DFT results

When Cr3Al9Si in P63/mmc is calculated with r2SCAN, the minimum chromium–aluminum bond distance d_min is 2.45 Å, the minimum chromium–silicon bond distance d_min is 2.47 Å and the minimum aluminum–silicon bond distance d_min is 2.67 Å.
When Y3RhC4 in Immm is calculated with r2SCAN, the first-neighbor distance r(C–C) is 1.44 Å, the minimum rhodium–carbon bond distance d_min is 2.28 Å and the minimum yttrium–carbon bond distance d_min is 2.55 Å.
We ran r2SCAN+rVV10 on Cs2SnSb2 in Ibam and found that its minimum tin–antimony bond distance d_min is 2.84 Å and its minimum cesium–tin bond distance d_min is 3.92 Å.
When CoRh2Pt9 in P4/mmm is calculated with r2SCAN, the minimum cobalt–platinum bond distance d_min is 2.72 Å, the first-neighbor distance r(Pt–Pt) is 2.72 Å and the minimum rhodium–platinum bond distance d_min is 2.73 Å.
When tetragonal Rh2MnSb is calculated with r2SCAN, the minimum rhodium–manganese bond distance d_min is 2.73 Å and the minimum rhodium–antimony bond distance d_min is 2.73 Å.
We ran r2SCAN+U on Ba2UNpO6 in P-1 and found that its minimum neptunium–oxygen bond distance d_min is 2.24 Å, its minimum uranium–oxygen bond distance d_min is 2.25 Å and its minimum barium–oxygen bond distance d_min is 2.67 Å.
We ran r2SCAN+U on Ba2FeIrO6 in P-3m1 and found that its minimum iron–oxygen bond distance d_min is 1.96 Å, its minimum iridium–oxygen bond distance d_min is 1.96 Å and its minimum barium–oxygen bond distance d_min is 2.84 Å.
When Sc3Ir2Cu in P4/mmm is calculated with r2SCAN, the minimum scandium–iridium bond distance d_min is 2.77 Å and the minimum scandium–copper bond distance d_min is 2.81 Å.
We ran r2SCAN+rVV10 on Na2DyBiSe4 in P2/m and found that its minimum dysprosium–selenium bond distance d_min is 2.87 Å, its minimum bismuth–selenium bond distance d_min is 2.93 Å and its minimum sodium–selenium bond distance d_min is 2.98 Å.
When PuNi2Si2 in I4/mmm is calculated with r2SCAN, the minimum nickel–silicon bond distance d_min is 2.30 Å and the minimum plutonium–silicon bond distance d_min is 3.05 Å.
When FePd5Cu4 in P4/mmm is calculated with r2SCAN, the minimum palladium–copper bond distance d_min is 2.57 Å and the minimum iron–palladium bond distance d_min is 2.59 Å.
When Tl3Ni2PaO6 in C2/m is calculated with r2SCAN+U, the minimum nickel–oxygen bond distance d_min is 2.15 Å, the minimum protactinium–oxygen bond distance d_min is 2.18 Å and the minimum thallium–oxygen bond distance d_min is 2.80 Å.
When NaHBrCl in Cm is calculated with r2SCAN+rVV10, the minimum hydrogen–chlorine bond distance d_min is 1.43 Å, the minimum hydrogen–bromine bond distance d_min is 1.85 Å and the minimum sodium–chlorine bond distance d_min is 2.85 Å.
We ran r2SCAN+rVV10 on CsPbYI6 in P312 and found that its minimum yttrium–iodine bond distance d_min is 3.04 Å, its minimum lead–iodine bond distance d_min is 3.21 Å and its minimum cesium–iodine bond distance d_min is 3.75 Å.
When K4(O2)Br3 in C2/c is calculated with r2SCAN+rVV10, the first-neighbor distance r(O–O) is 1.33 Å, the minimum potassium–oxygen bond distance d_min is 2.69 Å and the minimum potassium–bromine bond distance d_min is 3.14 Å.
We ran r2SCAN+rVV10 on AmSe2At2 in P-1 and found that its first-neighbor distance r(Se–Se) is 2.30 Å, its minimum americium–selenium bond distance d_min is 2.97 Å and its minimum americium–astatine bond distance d_min is 3.23 Å.
We ran r2SCAN on Ag8ZnGa2 in C2/m and found that its minimum silver–gallium bond distance d_min is 2.75 Å and its minimum silver–zinc bond distance d_min is 2.78 Å.
When KTl4Cl5 in Immm is calculated with r2SCAN+rVV10, the minimum potassium–chlorine bond distance d_min is 3.09 Å and the minimum thallium–chlorine bond distance d_min is 3.17 Å.
When Li3TbY2Se6 in C2/m is calculated with r2SCAN, the minimum lithium–selenium bond distance d_min is 2.84 Å, the minimum yttrium–selenium bond distance d_min is 2.86 Å and the minimum terbium–selenium bond distance d_min is 2.87 Å.
When Co4IrAl5 in P4/mmm is calculated with r2SCAN, the minimum cobalt–aluminum bond distance d_min is 2.46 Å and the minimum iridium–aluminum bond distance d_min is 2.57 Å.
We ran r2SCAN+rVV10 on Ba8SrSb6 in R-3 and found that its minimum barium–antimony bond distance d_min is 3.43 Å and its minimum strontium–antimony bond distance d_min is 3.67 Å.
When Cs2U3Po2O14 in P-1 is calculated with r2SCAN, the minimum uranium–oxygen bond distance d_min is 1.82 Å, the minimum polonium–oxygen bond distance d_min is 2.00 Å and the minimum cesium–oxygen bond distance d_min is 2.96 Å.
We ran r2SCAN on Ca2Ag5Ga2 in P4/mmm and found that its first-neighbor distance r(Ga–Ga) is 2.50 Å, its minimum silver–gallium bond distance d_min is 2.60 Å, its first-neighbor distance r(Ag–Ag) is 3.04 Å, its minimum calcium–silver bond distance d_min is 3.04 Å and its minimum calcium–gallium bond distance d_min is 3.38 Å.
When Er3Os in Pnma is calculated with r2SCAN, the minimum erbium–osmium bond distance d_min is 2.70 Å.